Rh6CoPt (Cmmm, #65) | MACE-MPA-0 (machine-learned potential) | ΔEf 0.02 eV/atom
Mo3TiSe4Te4 (Pm, #6) | HSE06 (remark: doubtful: it includes the strain energy of another functional's geometry) | ΔEf -0.59 eV/atom